Computed values

vdW-DF-cx gives tantalum at the tungsten position in ordered Rb1.5Na0.5WO4 in P-3m1 (1-in-6 replacement) (remark: doubtful: it includes the strain energy of another functional's geometry) a substitution energy of 1.1 eV.
r²SCAN gives a neutral Ge vacancy in Sn2GeSi in P63mc (32-atom cell, from the pure elements) a formation energy of 0.4 eV.
GGA-PBEsol gives ZnNa2PH in P21/m a bulk modulus of 36 GPa.
vdW-DF2 gives the (100) face of ZnTl2SiTe4 in I-42m (4.2 Å thick layer) an electron affinity of 4.7 eV.
r²SCAN predicts that bismuth at the tellurium position (next to 1 Ti and 2 Zr) in a sheet of ordered Zr0.75Ti0.25Te2 (1-in-24 replacement) has a lattice constant a of 7.930 Å, a height between the outermost atoms of 3.701 Å, a mean distance from the doped site to its 3 nearest neighbours of 2.964 Å and a change in area per atom of -0.360 %.
HSE gives a neutral platinum-site vacancy (6-fold site) in Pt3MnO6 in Cmmm (supercell size: 30 atoms) (remark: not the ground state; doubtful: the result may have an error that comes from the set-up or the analysis) a largest spin moment on one atom of 3.869 μB.
GGA-PBEsol gives CaPdP in Amm2 a calculated band gap of 0.0 eV.
r2SCAN+D4 predicts that Zn2Cu4Ca in I4/mmm has a density of states within about 0.2 eV of the Fermi level of 0.335 states/eV per atom.